First-principles data

When a substitutional Ni atom in Mo (space group Im3̄m, cubic) (periodic simulation cell of 108 sites) is calculated with r²SCAN, the Ni magnetic moment is 0.00 Bohr magnetons.

We ran rev-vdW-DF2 on RhF₆* dissociation to RhF₅* + F* on F/Rh(111) with an initial coverage of 9.9 F atoms/nm² (surface cell area 1.01 nm²) (remark: this method missed its lab check on clean surfaces' barriers) and found that its activation energy (E_a) relative to the adsorbed reactant state is 1.31 eV.

When the fragmentation Ta(HCl)NCl₃(a) → TaNCl₃(a) + HCl(a) on (101̄1)-oriented ε-TaN with nitrogen termination is calculated with harmonic transition-state theory on rev-vdW-DF2 (remark: this method missed its lab check on barriers; a reactant or product has no intact minimum), the log10 of the forward rate coefficient in s⁻¹ at 200 °C is 11.6, the log10 of the forward rate coefficient in s⁻¹ at 300 °C is 11.9 and the log10 of the forward rate coefficient in s⁻¹ at 400 °C is 12.2.

When the ligand transfer F* + AlCl(CH3)2 → CH3* + AlFCl(CH3), which hands CH3 to a top Hf atom (originally bonded to 5 F and 3 O; already with 1 CH3 in place of as many F) on fluorinated (1̄11) facet of m-HfO₂ carrying 18.3 F per square nanometre (1.31 nm² surface cell) is calculated with ωB97M-V//r2SCAN+rVV10 (remark: r2SCAN+rVV10 missed its lab check on barriers; a higher saddle may lie on the way; a lower path may exist; a surface atom is also pulled from its site; the barrier may be largely the molecule's release from another site; the starting surface has a lower form; the surface is metastable, as it has a lower form), the E_TS relative to the separated reactants is -0.01 eV.